the fluorine-containing Σ = 3 (111)[1-10] symmetrical tilt (coherent twin) boundary in face-centred cubic Cu (solute coverage 1.51 atoms/nm²) was studied in GGA-PBEsol (remark: the same calculation in r2SCAN missed its lab check; the solute's site lies off the boundary plane), where its lowest segregation energy E_seg,min with respect to the most stable solute site in bulk Cu (negative if bound) equals 0.00 eV.